## calcite-type CdCO3
an optimally tuned hybrid (PBE-based, with a spin-orbit correction) results
computed band gap indirectness (E_dir − Eg) from the optimally tuned hybrid: 0.85 eV

## ZnLaNTe (Pna21)
an optimally tuned hybrid (PBE-based, with a spin-orbit correction) results
computed band gap indirectness (E_dir − Eg) from the optimally tuned hybrid: 0.07 eV

## wurtzite MgTe (P63mc)
an optimally tuned hybrid (PBE-based, with a spin-orbit correction) results
computed band gap indirectness (E_dir − Eg) from the optimally tuned hybrid: 0.00 eV

## K2SnO2F2 (I4/mmm)
an optimally tuned hybrid (PBE-based, with a spin-orbit correction) results
computed band gap indirectness (E_dir − Eg) from the optimally tuned hybrid: 1.05 eV

## BaLi2SiS4 (I-42m)
an optimally tuned hybrid (PBE-based, with a spin-orbit correction) results
computed band gap indirectness (E_dir − Eg) from the optimally tuned hybrid: 0.00 eV

## HeSiO2 (Ima2)
an optimally tuned hybrid (PBE-based) results
computed band gap indirectness (E_dir − Eg) from the optimally tuned hybrid: 0.00 eV
tuned fraction of short-range exact exchange: 39.7 %
⟨r²⟩ − ⟨r⟩² of the Wannier function used for tuning: 1.14 Å²

## CsLiLu2Se4 (R-3m)
an optimally tuned hybrid (PBE-based, with a spin-orbit correction) results
computed band gap indirectness (E_dir − Eg) from the optimally tuned hybrid: 0.78 eV

## CuYOSe (R-3m)
an optimally tuned hybrid (PBE-based, with a spin-orbit correction) results
computed band gap indirectness (E_dir − Eg) from the optimally tuned hybrid: 0.06 eV

## mixed-valence perovskite AuCsBr3
an optimally tuned hybrid (PBE-based, with a spin-orbit correction) results
computed band gap indirectness (E_dir − Eg) from the optimally tuned hybrid: 0.03 eV

## Au3KS2 (P-3m1)
an optimally tuned hybrid (PBE-based, with a spin-orbit correction) results
computed band gap indirectness (E_dir − Eg) from the optimally tuned hybrid: 0.50 eV

## scheelite YLiF4
an optimally tuned hybrid (PBE-based, with a spin-orbit correction) results
computed band gap indirectness (E_dir − Eg) from the optimally tuned hybrid: 0.00 eV

## Cs2LaReO6 (Fm-3m)
an optimally tuned hybrid (PBE-based, with a spin-orbit correction) results
computed band gap indirectness (E_dir − Eg) from the optimally tuned hybrid: 0.03 eV